Simulation summary

TiAuAl (P-62m), on the lattice of TiIrAl by optB86b-vdW → density of states within about 0.2 eV of the Fermi energy 0.917 states/eV per atom
Ta2Pd (I4/mmm, #139) by DFT-LDA → calculated E_g 0.00 eV
AgLi2LaP2 (P-3m1, #164), +1.5% uniaxial strain along [0001] by evGW0@r²SCAN → calculated E_g 0.63 eV
ZrHfRu2 (P4/mmm), on the lattice of ZrTaRu2 by r²SCAN+SOC → density of states within about 0.2 eV of the Fermi energy 0.280 states/eV per atom, Fermi-surface average of v_F 5.162 10⁵ m/s
GeZr2O6 (Cm, #8) by HSE → calculated minimum direct band gap 4.338 eV
SnMoS4 (Amm2, #38) by HSE12s+SOC → calculated E_g 0.00 eV
cristobalite-type BAsO4 (I-4), -2.4% biaxial strain in the (110) plane by GGA-PBEsol → lowest optical phonon frequency at Γ (imaginary shown as negative) 204.3 cm⁻¹, average κ_L at room temperature 33.66 W/(m·K), lattice thermal conductivity perpendicular to the c axis at room temperature 35.80 W/(m·K), lattice thermal conductivity in the c direction at room temperature 29.39 W/(m·K), mean κ_lat of the monoisotopic crystal at room temperature 33.75 W/(m·K)
RhSn2 (I4/mcm, #140), +2% biaxial strain in the (001) plane by r²SCAN (remark: doubtful) → strain energy E_s 11.17 meV atom⁻¹
ordered Ba0.5Ca0.5Mo2O4 (Amm2, #38), +3.6% uniaxial strain along [001], other dimensions held by PBEsol+DMFT → largest long-lived d-shell local moment in the paramagnetic state 0.815 Bohr magnetons, maximum short-time (τ = 0) d-shell moment 1.748 Bohr magnetons, quasiparticle mass enhancement 3.115
BeCN2 (I-42d, #122), at 3 GPa by r²SCAN0 → calculated E_g 6.76 eV
CaCu2GaSi (I4mm, #107) by r²SCAN → ρ_ab (phonon-limited, 300 K) 16.78 μΩ cm, c-axis ρ_e-ph at room temperature 10.74 μΩ cm, electron-phonon coupling strength λ 0.463, electronic MFP λ_e (T = 300 K) 8.111 nm
ScNi4Cu (F-43m, #216) by revTPSS (remark: doubtful: it includes the strain energy of another functional's geometry) → enthalpy of formation -0.28 eV/atom
CdAs2 (I4122), -0.75% uniaxial strain along [110] by DFT-LDA → calculated minimum direct band gap 0.820 eV
gamma-Ge3N4, +2% uniaxial strain along [001], other dimensions held by GGA-PBEsol → calculated E_g 1.93 eV
c-Zr3N4 (I-43d, #220) by AM05 → calculated minimum direct band gap 0.757 eV [expt.: band gap = 1.6 eV (cubic (c-Zr3N4))]
ZrTaSi (P-62m, #189) by GGA-PBEsol → density of states within about 0.2 eV of the Fermi energy 0.933 states/eV per atom
AsGa2Al2N5 (R3m, #160), on the lattice of InGa2Al2N5 by TM → calculated E_g 0.00 eV
HgF (I4/mmm), at 4 GPa by DFT-LDA (remark: doubtful: it relaxed to a cell whose proportions differ from the given one's by over 8%) → lowest optical phonon frequency at Γ (imaginary shown as negative) 39.11 cm⁻¹
β-MoSi2 (P6222), +2.4% biaxial strain in the (10-10) plane, other dimensions held by GGA-PBEsol (remark: doubtful: the gap is so narrow that the bands may be crossed or inverted) → calculated minimum direct band gap 0.523 eV
BaSrAl4S4Se4 (C222), at 2 GPa by r²SCAN → maximum distance from Ba to its first-shell neighbors 3.275 angstrom, volumetric change -5.079 %
Na2LiO3 (Cm, #8) by MACE-MPA-0 (machine-learned potential) (remark: doubtful: the cell and its end members may not have kept one structure) → energy relative to the composition-weighted average of LiO and NaO in their C2/m forms 12.03 meV atom⁻¹
Cs2NaInBr4 (P2/m) by rev-vdW-DF2 → electron effective mass 0.63 m_e
BaRuIn3 (Pm-3m, #221) by PBEsol+SOC → density of states within about 0.2 eV of the Fermi energy 0.632 states/eV per atom
L12 Ni3Al, -1% uniaxial strain along [001] by vdW-DF2 (remark: without LO-TO splitting) → highest phonon wavenumber at q = 0 (without LO–TO splitting) 289 cm⁻¹
Ta2O5 (Pmmn), -0.8% biaxial strain in the (100) plane by GGA-PBEsol → highest phonon frequency at q = 0 for the cell used in the calculation 1009 cm⁻¹, strain energy E_s 2.183 meV atom⁻¹, ⟨σ_∥⟩ (tension positive) -3.392 GPa
cubic Hf3N4 (I-43d, #220), +3% uniaxial strain along [110], other dimensions held by GGA-PBEsol (remark: doubtful) → static dielectric constant κ 42.3 [expt.: Hf3N4 (amorphous): static permittivity = 30 (film, grown by atomic layer deposition)]
BaTiAs2 (P6_3/mmc, #194), +2.4% biaxial strain in the (0001) plane by GGA-PBEsol (remark: doubtful) → strain energy E_s 6.918 meV atom⁻¹
W3Fe5 (P4/mmm), at 4.5 GPa by GGA-PBEsol → density of states within about 0.2 eV of the Fermi energy 0.815 states/eV per atom, degree of spin polarisation around E_F 3.15 %, largest local spin magnetic moment μ_spin 1.976 Bohr magnetons
ordered Ti0.5Hf0.5C (R-3m, #166) by r²SCAN → ρ(300 K) 13.9 μΩ cm
PbCdSnS3 (P3m1, #156), +1.5% biaxial strain in the (0001) plane by HISS → lowest optical phonon frequency at Γ (imaginary shown as negative) -49.21 cm⁻¹
Ti3Se2S4 (C2/m, #12) by HSE06+D3(BJ) → cell volume per atom 18.8 A^3/atom
W2CrMo3 (Amm2, #38) by HSE → cell volume per atom 14.9 A^3/atom